Crystal	Space group	Case	Theory	Remark	Result
Y$_2$Ir$_3$Ga	No. 166	$\mathrm{Al_{Ga}}$, 1 in 4	GGA-PBEsol	-	density of states within about 0.4 eV of the Fermi level 0.636 states/eV per atom
YSi$_3$	No. 139	$\mathrm{Mo_{Y}}$ (site 2 of 2), 6.25% Mo	GGA-PBEsol	-	density of states within about 0.4 eV of the Fermi level 0.379 states/eV per atom
CoPt$_2$Cu$_4$	No. 71	-	EAM (force field)	-	volume 12.0 Å³ per atom
CaLa$_2$SnO$_6$	No. 148	$\mathrm{Ta_{Sn}}$, 1 in 4	HSE	-	calculated widest gap near the Fermi level 4.018 eV; calculated gap between filled and empty levels 1.761 eV; net spin moment of the cell 1 μB; largest spin moment on one atom 0.561 μB
MgCu$_2$SiSe$_3$Te	No. 8	(010) surface, 16.3 Å film	r²SCAN	-	ionization potential 5.57 eV
Sc$_4$Ir$_2$Pt	No. 166	-	PET-MAD-S 1.6 (machine-learned potential)	-	shear modulus (Hill average) 48.68 GPa; Young's modulus (Hill average) 128.9 GPa; elastic constant C11 185.2 GPa; elastic constant C12 92.59 GPa; elastic constant C13 93.44 GPa; elastic constant C33 169.2 GPa
MgSn2ZnO4	Pm	neutral Zn vacancy, 32-atom cell, from the pure elements	PBEsol+D3	doubtful: it includes the strain energy of another functional's geometry	defect formation energy 2.81 eV
Cu$_2$GeS$_3$ (copper germanium sulfide)	No. 44	$\mathrm{Bi_{S}}$ (next to 2 Cu and 2 Ge), 1 in 15	r2SCAN+SOC	-	density of states within about 0.4 eV of the Fermi level 0.187 states/eV per atom
V4PdS8	I-4m2	neutral S vacancy (3-fold site), 26-atom cell	HSE	doubtful: the cell, or its vacuum, may be too small for this result	density of states within about 0.4 eV of the Fermi level 0.417 states/eV per atom
Ge$_8$Se$_2$TeS$_5$	No. 8	-	rVV10	-	volume 24.2 Å³ per atom
KBiSeTe	No. 160	(11$\bar{2}$0) surface, 8.7 Å film	GAM	-	electron affinity 2.90 eV
ZnN2F2	C2/m	C substituting for N, 1 in 14	rev-vdW-DF2	-	net spin moment of the cell 1 μB; largest spin moment on one atom 0.324 μB